PtTe2F in C2/m by r2SCAN+rVV10 → compression modulus 40 GPa
Cu7Ag in P-1 by DFT-r2SCAN → compression modulus 152 GPa